B3O4F [Cmc21]; r2SCAN+rVV10; density: 2.05 g/cm³; energy above competing phases: 31 meV/atom; cohesive energy: 6.52 eV/atom
NbFe₃Co₄ [Im3̄m]; GGA-PBE; formation energy: 0.0 eV per atom